Simulation summary

r2SCAN-D4//ωB97X-D3(BJ) gives gaseous Rh(CH3CH2O)F5 (remark: spin-contaminated; a ground state's spin is unsure; a species has a lower, rearranged form) an energy of the quartet relative to the doublet of -19.9 kJ/mol.